Calculated properties

* gaseous SnCl3(OPh), name: trichloro(phenoxo)tin: G0W0@ωB97X-D3(BJ)//ωB97X-D3(BJ) vertical ionization energy from occupied level 1 (counted from the HOMO, degenerate levels as one) 8.9 eV
* the aqueous cleavage of the Si-O bond of Si(CH3)(OH)2-OSiH3 (a cluster model of a low-k organosilicate) by H3PO4, 2 further explicit waters, etchant at 1 mol/L, associative path: r2SCAN-D4/SMD//B3LYP-D4 (remark: this method missed its lab check; the change with temperature is unreliable) log10 of the per-bond transition state theory rate in s⁻¹ at 80 °C in 1 M etchant 0.7, log10 of the per-bond transition state theory rate in s⁻¹ at 160 °C in 1 M etchant 1.3